First-principles data

[r2SCAN] Tl2SbBi (R3m): D_calc = 7.803 g/cc, average nearest-neighbor distance ⟨dNN⟩ = 2.923 Å